First-principles data

1. gaseous Ti(NMe2)3(O2CH), name: tris(dimethylamido)(formato)titanium: G0W0@ωB97X-D3(BJ)//ωB97X-D3(BJ) (remark: not checked against measurements) ionization energy of occupied level 19, counted from the highest, degenerate levels grouped 22.7 eV, ionization energy of occupied level 20, counted from the highest, degenerate levels grouped 27.0 eV, ionization energy of occupied level 21, counted from the highest, degenerate levels grouped 30.0 eV, ionization energy of occupied level 22, counted from the highest, degenerate levels grouped 33.0 eV
2. a-GaZnO (Ga:Zn = 1:5), Zn atom (bonded to 4 O; to 5 O without the defect; 2.27 Å from the defect) at an O vacancy holding one H (charge +1; as H on metal; the missing O was bonded to 1 Ga and 3 Zn; nearest metals Ga at 1.7 Å, Zn at 2.0 Å, Zn at 2.3 Å, Zn at 2.4 Å and Zn at 3.4 Å): LAK on r2SCAN geometries (remark: such values missed their lab check; a learned potential made the glass) C_Q(⁶⁷Zn) -29.6 MHz
3. interstitial oxygen close to the interface between HfO$_{2}$ and GaN(0001), interface 1: Ga-polar GaN (0001) vs. amorphous HfO$_{2}$, site 3.5 Å inside the HfO$_{2}$, bonded to 3 Hf + 1 O when charged 0, to 4 Hf when charged -2: HSE06 hybrid DFT (remark: one site in one model; includes a wider rearrangement of the stack; not converged with the cell's size; this method missed its lab check) spacing of the (q/q−1) and (q+1/q) charge transition levels, U_eff = ε(q/q−1) − ε(q+1/q), at q = -1 -1.12 eV
4. MoCl5 adsorbed on Mo(321) precovered with 7.2 CH3 per nm², 1.11 nm² cell: rev-vdW-DF2 (remark: this method missed its lab check on clean surfaces; the layer rearranges into a higher form than its reference, and a lower one may exist; the search may have missed a lower arrangement of the layer) adsorption energy, with more negative values meaning stronger binding -2.84 eV
5. reaction Al(CH3)* → Al* + CH3* on Al/Rh-terminated RhAl(110) precovered with 15.8 Al per nm², cell cross-section 1.01 nm^2: r2SCAN+rVV10//rev-vdW-DF2 (remark: the same calculation in rev-vdW-DF2 missed its lab check on clean surfaces' barriers) transition-state destabilisation relative to the clean surface, both energies referenced to the gas (positive = less stable) 0.77 eV
6. the reaction AlH(CH3)2* → Al(CH3)2* + H* on Al-terminated RuAl(100) precovered with 11.2 CO per nm², 1.07 nm² cell: harmonic transition-state theory on optB88-vdW//rev-vdW-DF2 (remark: the same calculation in rev-vdW-DF2 missed its lab check on clean surfaces' barriers; the layer rearranges into a higher form than its reference, and a lower one may exist; an adsorbed state may be short-lived; the surface itself rearranges) log10(k$_{rev}$/s⁻¹) at 300 °C, per site at unit coverages 4.0
7. HF$_{2}$⁻-induced Ge–Ge cleavage of Ge(GeH$_{3}$)(OH)$_{2}$-GeH$_{3}$ in water (cluster model for Ge), 4 added explicit waters, c(etchant) = 1 mol/L, along the associative path: B3LYP-D4/C-PCM (remark: this method missed its lab check; ωB97M-V's barriers for Ge and SiGe are far above those from measured etch rates) ΔG at 25 °C from the lower to the upper of the two points defining the ωB97M-V barrier 119.7 kJ/mol
8. monoclinic ZrO2 (space group P21/c), La on Zr's site next to a vacancy of O, charge 0, spin 1/2, on the O site with 3 Zr at a mean 2.09 Å, about C1 symmetry, nucleus: Zr with 6 O at 2.07 to 2.17 Å, 3.6 Å from the atom with the most spin: HSE06 hybrid DFT (remark: not checked against measurements) quadrupolar coupling constant of ⁹¹Zr -55.8 MHz, nuclear quadrupole coupling asymmetry η 0.23
9. InGaZnO$_{4}$ in the amorphous phase, O atom (bonded to 2 In, 1 Ga and 1 Zn; 3.18 Å from the defect) at an O vacancy (charge +2; the missing O was bonded to 2 In and 2 Ga; nearest metals In at 2.2 Å, Ga at 2.3 Å, Ga at 2.4 Å, In at 2.7 Å and Ga at 3.3 Å): r2SCAN meta-GGA (remark: not checked against measurements; a learned potential made the glass; without the cell's charged background, about 0.2 eV higher per unit of positive charge; with the core hole its sign may differ) initial-state O 1s core-level shift (CLS) from the mean O binding energy in the defect-free film 0.29 eV, initial-state O 1s core-level shift (CLS) from the same atom's binding energy in the pristine structure 0.22 eV
10. alpha-quartz SiO$_{2}$, potassium–gallium defect pair (K$_{i}$–Ga$_{Si}$), charge +1, spin 1/2, about C1 symmetry, nucleus: O with 1 Si at 1.69 Å and 1 Ga at 1.93 Å, with the most spin: HSE06 hybrid DFT (remark: HSE06, which gave the structure, may spread the hole too far) ¹⁷O hyperfine coupling (A$_{xx}$ + A$_{yy}$ + A$_{zz}$)/3 -46.1 MHz, ¹⁷O anisotropic HFCC A$_{aniso}$ (A∥ = A$_{iso}$ + 2A_aniso) -111 MHz, oxygen-17 quadrupole coupling constant (QCC) -10.7 MHz, nuclear quadrupole coupling asymmetry η 0.62, atomic spin population (Voronoi partitioning) 0.706 electrons, site-projected net spin of s character (PAW sphere) 0.011 electrons
11. magnesium zinc selenide MgZn$_{7}$Se$_{8}$ (space group F-43m, cubic), germanium-for-magnesium substitution (GeMg), atomically ordered alloy: r2SCAN meta-GGA Q$_{Bader}$(Ge), q = +2 1.05 e, Q$_{Bader}$(Ge), q = +1 0.84 e, Q$_{Bader}$(Ge), q = 0 0.73 e
12. slab of Ge(111) whose top-layer atoms are each capped with one H, etch step (*Ge)GeH3 → *GeH + GeH2(g) (GeH2 leaving), supercell cross-section 1.25 nm²: r2SCAN+rVV10 (remark: the saddle covers only part of the step) Ge-H distance at the transition state (a bond that the reaction forms) 1.85 Å, scissile Ge–H bond length in the transition structure 1.72 Å, TS bond distance of the Ge–Ge bond cleaved in the reaction 2.53 Å, lower bound on the imaginary frequency of the transition state 219 1/cm